First-principles data

crystal  case  theory  ground-state q_Bader(Zr) [e]  Zr Bader charge variation ΔQ with respect to the perfect lattice [e]
monoclinic ZrO2  nearest-neighbor Ti_Zr–V_O pair, charge +2, on the O site with 3 Zr at 2.05 to 2.16 Å, atom: Zr with 6 O at 2.04 to 2.23 Å, 2.3 Å from the defect  r²SCAN  2.64  -0.02